Relaxed structures from a DFT study of Cd on Ga's site at the Ga core of the 90° Shockley partial in GaAs (F-43m)

They can include metastable forms and reference structures, such as a clean host or a free molecule. Learned potentials proposed many of the starting structures, and made any amorphous part.

The defect in the dipole's cell (As288CdGa287, charge +1), relaxed in r2SCAN:
576
Lattice="19.6274 -19.6999 0.0151 21.968 19.6999 -0.0305 0 0 16.0337" pbc="T T T"
As 10.981 -10.262 0.017
As 17.97 -10.249 0.007
Ga 20.29 -9.435 0.005
As 20.321 -6.975 0.01
As 27.199 -6.982 0.005
Ga 8.601 -6.151 0.018
Ga 22.638 -6.151 0.006
Ga 29.502 -6.193 0.024
Ga 15.696 -6.139 0.001
As 8.517 -3.697 0.021
As 22.756 -3.69 0.007
As 29.558 -3.737 0.016
Ga 3.823 -2.866 0
Ga 18.178 -2.866 0.004
Ga 25.076 -2.861 -0.002
As 3.526 -0.407 0.004
As 18.505 -0.419 0
As 35.453 2.827 -0.002
As 21.136 2.872 0.002
As 14.376 3.017 0.022
Ga 23.469 3.707 -0.003
Ga 9.871 3.817 -0.009
Ga 16.658 3.767 0.021
As 30.602 6.099 0.029
As 16.719 6.199 0.019
As 23.581 6.161 0
Ga 32.941 6.95 -0.004
Ga 12.144 7.008 0.001
Ga 19.013 7.001 0.007
Ga 25.911 6.972 0.002
As 12.136 9.433 -0.002
As 19.028 9.446 0.007
As 25.946 9.432 -0.003
Ga 14.434 10.219 0.035
Ga 28.273 10.249 0.008
Ga 21.326 10.27 -0.004
As 21.286 12.724 -0.011
As 28.247 12.714 -0.01
Ga 16.69 13.471 -0.008
Ga 23.589 13.546 -0.017
Ga 18.853 16.801 -0.026
Ga 7.899 0.437 0.071
Ga 30.587 3.615 0.085
As 14.405 12.656 0.073
Ga 31.87 -3.011 0.216
Ga 13.886 0.639 0.315
As 32.429 -0.623 0.722
Ga 11.68 0.63 1.426
As 34.725 -0.613 1.735
As 12.255 -3.592 1.881
Ga 24.314 0.427 1.936
Ga 39.291 0.433 1.947
As 10.985 2.951 1.943
As 21.986 19.278 1.942
As 16.995 -16.814 2
Ga 19.302 -15.985 1.999
As 19.177 -13.533 2.004
As 26.046 -13.495 1.986
Ga 14.476 -12.746 2.011
Ga 21.483 -12.716 2
As 14.467 -10.263 2.007
As 21.44 -10.26 2.005
As 28.304 -10.239 1.998
Ga 30.614 -9.493 2.012
Ga 9.819 -9.409 2.029
Ga 16.801 -9.432 2.013
Ga 23.74 -9.429 2.007
As 30.603 -7.069 2.014
As 16.835 -6.961 2.02
As 23.764 -6.977 2.01
As 9.833 -6.92 2.017
Ga 19.173 -6.151 2.015
Ga 26.068 -6.168 2.006
Ga 12.181 -6.076 1.955
As 5.03 -3.675 2.016
As 19.294 -3.689 2.022
As 26.158 -3.712 2.004
Ga 35.105 -3.031 2.006
Ga 21.633 -2.856 2.007
Ga 28.463 -2.929 2.017
Ga 14.691 -2.813 1.992
As 28.782 -0.473 1.952
As 21.954 -0.408 1.988
Ga 4.655 0.421 2.035
Ga 17.506 0.417 2.046
As 4.246 2.869 1.987
As 17.725 2.874 2.02
As 24.632 2.872 1.991
Ga 34.161 3.57 2.004
Ga 20.027 3.704 2.014
Ga 27.007 3.667 1.999
Ga 6.491 3.767 1.96
Ga 13.226 3.845 1.995
As 27.087 6.135 2
As 34.105 6.069 1.99
As 20.132 6.158 2.01
As 13.278 6.258 2.018
Ga 29.436 6.935 2.039
Ga 8.697 7.034 1.964
Ga 15.584 7 2.022
Ga 22.44 6.99 2.006
As 15.586 9.432 2.033
As 22.474 9.447 2.002
As 29.463 9.422 2.012
Ga 17.876 10.249 2.012
Ga 24.789 10.27 2
As 17.835 12.695 2.008
As 24.763 12.73 1.991
Ga 20.12 13.528 1.994
Ga 27.082 13.563 1.995
As 20.01 15.982 1.977
Ga 22.29 16.819 1.968
Ga 32.889 -6.294 2.12
Ga 7.351 -2.805 2.052
As 15.219 -0.401 2.08
As 31.71 2.769 2.137
As 32.852 -3.864 2.241
As 7.04 -0.346 2.184
Ga 31.03 0.397 2.453
As 11.789 -0.379 3.693
Ga 11.184 -2.769 3.927
As 38.085 -0.427 3.892
Ga 27.634 0.406 3.906
Ga 35.7 0.417 3.869
As 20.444 -16.824 4.006
Ga 22.733 -15.993 4.008
As 15.681 -13.541 4.011
As 22.62 -13.543 4.008
Ga 18.005 -12.717 4.008
Ga 24.907 -12.714 4.005
As 10.986 -10.277 4.023
As 17.971 -10.256 4.013
As 24.862 -10.269 4.009
Ga 27.154 -9.465 4.005
Ga 13.307 -9.398 4.008
Ga 20.29 -9.44 4.011
As 20.321 -6.98 4.015
As 27.153 -7.034 4.011
As 13.326 -6.91 3.994
Ga 29.463 -6.326 4.017
Ga 15.68 -6.113 4.027
Ga 22.634 -6.15 4.012
Ga 8.673 -6.021 4.019
As 29.455 -3.913 4.005
As 36.237 -3.763 4.028
As 22.748 -3.694 4.011
As 15.776 -3.644 4.045
As 8.7 -3.511 4.017
Ga 3.782 -2.882 4.004
Ga 25.064 -2.873 4.004
Ga 18.158 -2.849 4.029
As 3.435 -0.427 3.976
As 25.33 -0.42 3.981
Ga 1.122 0.421 3.968
Ga 20.866 0.423 4.034
As 28.145 2.826 4.027
As 14.296 2.876 3.974
As 21.156 2.873 4.013
As 35.425 2.858 3.99
As 7.579 3.011 3.982
Ga 16.589 3.693 4.015
Ga 23.487 3.703 4.002
Ga 37.765 3.701 3.969
Ga 9.854 3.83 3.951
As 16.686 6.146 4.022
As 23.597 6.164 4.004
As 9.847 6.255 3.954
Ga 32.944 6.932 4.005
Ga 12.138 7.034 4.016
Ga 18.986 6.967 4.012
Ga 25.927 6.984 4.002
As 19.013 9.417 4.01
As 12.13 9.458 4.018
As 25.97 9.453 3.999
Ga 14.44 10.205 4.044
Ga 21.31 10.252 4.006
Ga 28.301 10.291 4.006
As 21.272 12.706 3.997
As 28.306 12.776 3.993
Ga 16.689 13.487 4.019
Ga 23.573 13.53 3.991
As 23.454 15.983 3.976
Ga 18.852 16.821 3.972
As 18.517 -0.406 4.093
Ga 14.079 0.403 4.076
Ga 30.57 3.607 4.132
As 30.598 6.091 4.071
As 14.422 12.632 4.082
Ga 31.665 -3.039 4.245
Ga 8.084 0.623 4.236
As 31.148 -0.636 4.773
Ga 10.303 0.614 5.32
As 28.844 -0.62 5.764
As 34.783 -0.477 5.92
Ga 39.246 0.42 5.912
As 10.946 2.931 5.914
As 21.964 19.281 5.935
As 16.966 -16.824 6.009
Ga 19.28 -15.995 6.012
As 19.164 -13.539 6.017
As 26.043 -13.498 6.021
Ga 14.513 -12.702 6.018
Ga 21.472 -12.723 6.016
As 21.431 -10.266 6.019
As 14.485 -10.233 6.012
As 28.305 -10.244 6.007
Ga 30.607 -9.471 6.035
Ga 9.819 -9.413 6.023
Ga 16.816 -9.423 6.019
Ga 23.73 -9.439 6.012
As 16.848 -6.96 6.021
As 23.75 -6.989 6.018
As 30.601 -7.043 6.043
As 9.83 -6.925 6.016
Ga 19.182 -6.151 6.022
Ga 26.054 -6.198 6.018
Ga 12.17 -6.064 6.013
As 26.12 -3.752 6.017
As 4.993 -3.711 5.999
As 19.303 -3.693 6.026
As 12.224 -3.574 6.018
Ga 28.42 -3.023 5.99
Ga 21.641 -2.862 6.021
Ga 35.08 -2.94 6.016
Ga 7.296 -2.825 5.983
As 6.733 -0.415 5.974
As 21.963 -0.414 6.039
Ga 4.458 0.411 6.011
Ga 24.289 0.438 6.01
As 4.235 2.875 5.997
As 17.698 2.867 6.024
As 24.615 2.881 6.016
Ga 13.233 3.727 5.977
Ga 20.016 3.69 6.014
Ga 26.973 3.695 6.005
Ga 34.242 3.687 6.034
Ga 6.494 3.762 6.009
As 20.124 6.148 6.015
As 34.16 6.148 6.008
As 13.259 6.173 6
As 27.076 6.154 6.014
Ga 8.7 7.022 5.969
Ga 15.557 6.968 6.024
Ga 22.436 6.975 6.007
Ga 29.421 6.963 6.046
As 15.574 9.407 6.044
As 22.468 9.432 6.007
As 29.457 9.438 6.018
Ga 17.869 10.224 6.014
Ga 24.783 10.251 6.002
As 17.837 12.669 6.01
As 24.748 12.709 5.993
Ga 20.115 13.528 5.999
Ga 27.063 13.535 5.989
As 20.001 15.985 5.982
Ga 22.282 16.822 5.977
Ga 32.898 -6.283 6.095
Ga 14.632 -2.787 6.07
Ga 17.325 0.424 6.092
As 31.913 2.824 6.15
As 32.867 -3.851 6.173
As 14.935 -0.337 6.223
Ga 32.555 0.443 6.456
As 10.159 -0.395 7.611
Ga 10.801 -2.779 7.914
As 25.496 -0.42 7.946
Ga 7.854 0.379 7.946
Ga 27.892 0.418 7.901
Ga 35.937 0.39 7.878
Ga 9.851 3.795 7.907
As 20.442 -16.826 8.016
Ga 22.737 -15.998 8.02
As 15.685 -13.532 8.025
As 22.629 -13.54 8.019
Ga 18.007 -12.71 8.026
Ga 24.907 -12.673 8.014
As 10.981 -10.262 8.034
As 17.97 -10.249 8.027
As 24.878 -10.231 8.018
Ga 13.31 -9.413 8.021
Ga 20.29 -9.435 8.025
Ga 27.181 -9.43 8.014
As 20.321 -6.975 8.03
As 27.199 -6.984 8.023
As 13.343 -6.933 8.007
Ga 22.637 -6.151 8.026
Ga 29.502 -6.193 8.04
Ga 8.594 -6.148 8.013
Ga 15.693 -6.137 8.03
As 36.228 -3.791 8.004
As 8.504 -3.696 7.99
As 15.807 -3.677 8.037
As 22.756 -3.691 8.026
As 29.56 -3.737 8.032
Ga 3.794 -2.883 8.011
Ga 18.171 -2.867 8.036
Ga 25.076 -2.861 8.017
As 3.415 -0.432 8.035
As 38.235 -0.435 7.958
Ga 1.088 0.413 8.005
Ga 20.823 0.423 8.027
As 35.452 2.825 8.017
As 7.627 2.867 7.976
As 21.132 2.869 8.026
As 28.184 2.855 7.985
As 14.359 3.006 8.016
Ga 23.467 3.705 8.018
Ga 37.765 3.71 8
Ga 16.644 3.755 8.024
As 30.603 6.099 8.045
As 9.837 6.223 7.964
As 16.71 6.189 8.028
As 23.578 6.158 8.018
Ga 32.942 6.95 8.013
Ga 12.136 6.995 7.994
Ga 19.005 6.992 8.019
Ga 25.909 6.968 8.019
As 12.132 9.423 8.007
As 19.021 9.437 8.022
As 25.944 9.427 8.013
Ga 14.43 10.214 8.046
Ga 28.27 10.245 8.021
Ga 21.318 10.26 8.01
As 21.275 12.714 8.004
As 28.242 12.708 8.001
Ga 16.688 13.468 8.008
Ga 23.576 13.533 7.997
As 23.461 15.988 7.982
Ga 18.851 16.8 7.992
As 18.487 -0.42 8.061
Ga 30.589 3.615 8.101
As 14.403 12.651 8.088
Ga 31.871 -3.011 8.233
Ga 13.883 0.626 8.295
As 32.432 -0.623 8.739
Ga 11.592 0.697 9.23
As 34.727 -0.614 9.754
As 12.191 -3.537 9.907
As 10.981 2.993 9.896
As 16.993 -16.817 10.022
Ga 19.299 -15.988 10.024
As 19.178 -13.535 10.025
As 26.051 -13.506 9.998
Ga 14.475 -12.747 10.03
Ga 21.484 -12.717 10.024
As 14.466 -10.263 10.026
As 21.442 -10.262 10.025
As 28.309 -10.252 10.013
Ga 30.615 -9.496 10.022
Ga 9.815 -9.405 10.04
Ga 16.801 -9.434 10.033
Ga 23.741 -9.431 10.026
As 30.604 -7.071 10.028
As 16.835 -6.964 10.043
As 23.767 -6.979 10.027
As 9.82 -6.914 10.023
Ga 19.173 -6.154 10.036
Ga 26.07 -6.171 10.024
Ga 12.158 -6.039 9.976
As 4.987 -3.722 10.021
As 19.295 -3.692 10.045
As 26.162 -3.715 10.02
Ga 35.106 -3.033 10.024
Ga 7.298 -2.872 9.998
Ga 21.634 -2.859 10.027
Ga 28.466 -2.93 10.033
Ga 14.639 -2.82 10.022
As 6.927 -0.457 9.977
As 28.786 -0.474 9.967
As 21.956 -0.411 10.015
Ga 4.604 0.401 10.01
Ga 24.316 0.427 9.957
Ga 39.286 0.431 9.982
As 4.269 2.862 10
As 17.698 2.87 10.037
As 24.632 2.871 10.01
Ga 34.161 3.571 10.022
Ga 20.01 3.697 10.032
Ga 27.007 3.666 10.016
Ga 6.527 3.752 9.971
Ga 13.224 3.864 9.979
As 27.086 6.134 10.017
As 34.105 6.07 10.008
As 20.12 6.15 10.026
As 13.278 6.272 10.021
Ga 8.705 7.016 9.971
Ga 15.585 7.002 10.031
Ga 22.43 6.979 10.023
As 15.586 9.434 10.046
As 22.463 9.435 10.018
As 29.46 9.42 10.026
Ga 17.876 10.249 10.027
Ga 24.777 10.252 10.015
As 17.834 12.694 10.024
As 24.743 12.708 10.005
Ga 20.119 13.526 10.011
Ga 27.058 13.527 10.006
As 20.008 15.979 9.996
Ga 22.288 16.815 9.989
As 21.977 19.274 9.992
Ga 32.89 -6.295 10.135
As 15.102 -0.396 10.138
Ga 17.431 0.42 10.093
Ga 29.436 6.934 10.055
As 31.711 2.77 10.154
As 32.853 -3.865 10.258
Ga 31.032 0.398 10.469
As 11.393 -0.307 11.693
As 38.084 -0.427 11.923
Ga 27.64 0.406 11.922
Ga 35.699 0.416 11.892
Ga 9.891 3.848 11.921
As 20.462 -16.827 12.024
Ga 22.757 -16.005 12.021
As 22.631 -13.552 12.025
As 15.682 -13.543 12.028
Ga 18.005 -12.72 12.027
Ga 24.918 -12.72 12.018
As 10.98 -10.271 12.038
As 17.973 -10.26 12.03
As 24.868 -10.274 12.025
Ga 27.16 -9.473 12.02
Ga 13.301 -9.393 12.02
Ga 20.292 -9.443 12.029
As 20.325 -6.984 12.032
As 27.156 -7.04 12.028
As 13.316 -6.9 12.002
Ga 29.465 -6.329 12.032
Ga 22.637 -6.153 12.029
Ga 15.673 -6.113 12.045
Ga 8.649 -6.047 12.029
As 29.456 -3.915 12.021
As 36.24 -3.761 12.047
As 22.754 -3.698 12.027
As 8.624 -3.549 12.016
Ga 3.793 -2.891 12.023
Ga 18.147 -2.852 12.045
Ga 25.069 -2.874 12.02
Ga 11.057 -2.77 11.96
As 3.486 -0.432 12.014
As 25.339 -0.422 11.995
Ga 1.158 0.418 12.004
Ga 20.85 0.422 12.048
Cd 8.213 0.496 11.992
As 28.147 2.827 12.043
As 14.254 2.911 11.99
As 21.145 2.87 12.029
As 35.424 2.858 12.009
As 7.656 3.03 11.985
Ga 16.578 3.694 12.034
Ga 23.481 3.7 12.018
Ga 37.763 3.699 11.989
As 16.676 6.148 12.038
As 23.59 6.159 12.02
As 9.878 6.269 11.974
Ga 32.942 6.936 12.021
Ga 18.981 6.965 12.029
Ga 25.922 6.977 12.019
Ga 12.159 7.058 12.026
As 19.01 9.416 12.027
As 25.962 9.444 12.015
As 12.138 9.475 12.032
Ga 21.308 10.249 12.023
Ga 28.293 10.276 12.023
As 21.271 12.705 12.015
As 28.288 12.755 12.007
Ga 16.693 13.491 12.036
Ga 23.573 13.527 12.008
As 23.46 15.982 11.995
Ga 18.856 16.822 11.993
As 15.761 -3.643 12.059
As 18.489 -0.407 12.11
Ga 13.909 0.463 12.093
Ga 30.571 3.608 12.149
As 30.596 6.092 12.088
Ga 14.449 10.214 12.06
As 14.426 12.638 12.099
Ga 31.666 -3.04 12.262
As 31.149 -0.637 12.789
As 28.846 -0.621 13.781
Ga 10.824 0.678 13.826
As 34.777 -0.478 13.938
Ga 39.262 0.422 13.934
As 16.974 -16.823 14.025
Ga 19.289 -15.997 14.025
As 19.169 -13.542 14.032
As 26.058 -13.499 14.036
Ga 14.512 -12.704 14.031
Ga 21.478 -12.726 14.029
As 21.434 -10.27 14.034
As 14.484 -10.236 14.021
As 28.313 -10.247 14.026
Ga 9.815 -9.411 14.042
Ga 16.816 -9.426 14.032
Ga 23.733 -9.442 14.027
As 16.85 -6.965 14.031
As 23.753 -6.992 14.034
As 9.818 -6.921 14.035
Ga 19.184 -6.154 14.034
Ga 26.056 -6.2 14.032
Ga 12.16 -6.07 14.023
As 26.122 -3.754 14.033
As 5.003 -3.716 14.024
As 19.307 -3.697 14.033
As 12.201 -3.574 14.01
Ga 28.421 -3.025 14.006
Ga 7.315 -2.863 14.044
Ga 21.644 -2.864 14.032
Ga 35.079 -2.94 14.034
As 21.972 -0.417 14.039
Ga 4.624 0.405 14.002
Ga 24.294 0.438 14.018
As 4.283 2.865 14.004
As 17.684 2.87 14.042
As 24.615 2.881 14.029
As 10.971 3.063 13.976
Ga 20.009 3.691 14.029
Ga 26.974 3.695 14.02
Ga 6.539 3.76 14.005
Ga 13.293 3.793 14.03
As 20.12 6.149 14.032
As 34.158 6.149 14.024
As 13.273 6.222 14.026
As 27.075 6.154 14.031
Ga 8.714 7.017 13.99
Ga 15.577 6.988 14.049
Ga 22.433 6.975 14.024
As 22.468 9.433 14.024
As 29.454 9.437 14.036
Ga 17.878 10.234 14.033
Ga 24.783 10.25 14.02
As 17.844 12.677 14.028
As 24.75 12.709 14.012
Ga 20.122 13.534 14.017
Ga 27.066 13.53 14.008
As 20.012 15.991 14.001
Ga 22.296 16.825 13.998
As 21.991 19.284 13.963
Ga 30.612 -9.469 14.055
As 30.603 -7.042 14.061
Ga 32.899 -6.282 14.113
Ga 14.61 -2.781 14.075
As 6.95 -0.438 14.083
Ga 17.279 0.43 14.093
Ga 34.24 3.688 14.051
Ga 29.42 6.962 14.065
As 15.583 9.423 14.063
As 32.866 -3.85 14.191
As 14.849 -0.318 14.218
As 31.911 2.824 14.167
Ga 32.551 0.444 14.474
As 10.203 -0.444 15.865
Ga 27.891 0.418 15.917
Ga 35.934 0.392 15.891
As 20.457 -16.825 16.025
Ga 22.752 -16.003 16.019
As 15.685 -13.531 16.038
As 22.636 -13.544 16.03
Ga 18.007 -12.71 16.038
Ga 24.912 -12.674 16.026
As 24.88 -10.231 16.033
Ga 13.313 -9.422 16.029
Ga 27.181 -9.427 16.028
As 13.348 -6.946 16.007
As 36.23 -3.789 16.02
As 15.815 -3.678 16.028
Ga 10.842 -2.859 15.96
As 25.495 -0.42 15.96
As 38.231 -0.435 15.968
Ga 1.158 0.418 16.012
Ga 20.835 0.425 16.018
As 7.641 2.902 16.014
As 28.183 2.855 16.001
Ga 37.766 3.711 16.013
As 9.845 6.24 16.001
As 23.484 16.003 16.003
